| Crystal | Space group | Method | Result |
|---|---|---|---|
| InSbSe₃ | No. 36 | r2SCAN+rVV10 | ionisation energy of the monolayer 5.37 eV; 1L electron affinity 4.77 eV; vertical distance between the top and bottom atoms of a layer 6.94 Å; interlayer d-spacing of the bulk 9.91 Å; nearest atom-pair distance across the interlayer gap 3.70 Å |
| MgSrAsI | No. 166 | r2SCAN+rVV10 | ionisation energy of the monolayer 6.10 eV; 1L electron affinity 3.93 eV; vertical distance between the top and bottom atoms of a layer 11.24 Å; lattice strain on going from bulk to free-standing monolayer 0.0 %; interlayer d-spacing of the bulk 14.67 Å; nearest atom-pair distance across the interlayer gap 4.30 Å |
| PtSeS | No. 12 | r2SCAN+rVV10 | ionisation energy of the monolayer 6.21 eV; 1L electron affinity 4.54 eV; vertical distance between the top and bottom atoms of a layer 2.79 Å; interlayer d-spacing of the bulk 5.70 Å; nearest atom-pair distance across the interlayer gap 3.61 Å |
| In₂PbBr₂Cl₂ | No. 12 | r2SCAN+rVV10 | ionisation energy of the monolayer 5.93 eV; 1L electron affinity 3.06 eV; vertical distance between the top and bottom atoms of a layer 4.01 Å; interlayer d-spacing of the bulk 6.41 Å; nearest atom-pair distance across the interlayer gap 3.39 Å |
| Bi₃SbTe₆ | No. 11 | r2SCAN+rVV10 | ionisation energy of the monolayer 4.78 eV; 1L electron affinity 4.27 eV; vertical distance between the top and bottom atoms of a layer 11.73 Å; interlayer d-spacing of the bulk 12.31 Å; nearest atom-pair distance across the interlayer gap 3.48 Å |
| GaSb₃Se₆ | No. 36 | r2SCAN+rVV10 | ionisation energy of the monolayer 5.72 eV; 1L electron affinity 4.33 eV; vertical distance between the top and bottom atoms of a layer 6.57 Å; interlayer d-spacing of the bulk 7.23 Å; nearest atom-pair distance across the interlayer gap 3.54 Å |
| BeTe (beryllium telluride) | No. 166 | r2SCAN+rVV10 | ionisation energy of the monolayer 4.99 eV; 1L electron affinity 2.63 eV; vertical distance between the top and bottom atoms of a layer 3.41 Å; lattice strain on going from bulk to free-standing monolayer 0.0 %; interlayer d-spacing of the bulk 7.55 Å; nearest atom-pair distance across the interlayer gap 4.14 Å |
| Sb₂P₄O₁₃ | No. 15 | r2SCAN+rVV10 | ionisation energy of the monolayer 7.42 eV; 1L electron affinity 2.03 eV; vertical distance between the top and bottom atoms of a layer 4.68 Å; interlayer d-spacing of the bulk 6.41 Å; nearest atom-pair distance across the interlayer gap 2.86 Å |
| ScLiI₄ | No. 12 | r2SCAN+rVV10 | ionisation energy of the monolayer 6.42 eV; 1L electron affinity 4.54 eV; vertical distance between the top and bottom atoms of a layer 3.42 Å; lattice strain on going from bulk to free-standing monolayer 0.0 %; interlayer d-spacing of the bulk 6.81 Å; nearest atom-pair distance across the interlayer gap 4.19 Å |
| Ti3O5(OH)2 | C2/m | r2SCAN+rVV10 | ionisation energy of the monolayer 6.33 eV; 1L electron affinity 2.81 eV; vertical distance between the top and bottom atoms of a layer 9.13 Å; interlayer d-spacing of the bulk 7.81 Å; nearest atom-pair distance across the interlayer gap 1.75 Å |
| LiSbAt₄ | No. 12 | r2SCAN+rVV10 | ionisation energy of the monolayer 5.86 eV; 1L electron affinity 4.30 eV; vertical distance between the top and bottom atoms of a layer 3.74 Å; interlayer d-spacing of the bulk 7.05 Å; nearest atom-pair distance across the interlayer gap 4.11 Å |
| TaNS | R-3m | r2SCAN+rVV10 | ionisation energy of the monolayer 6.68 eV; 1L electron affinity 5.62 eV; vertical distance between the top and bottom atoms of a layer 5.96 Å; lattice strain on going from bulk to free-standing monolayer 0.0 %; interlayer d-spacing of the bulk 9.11 Å; nearest atom-pair distance across the interlayer gap 3.72 Å |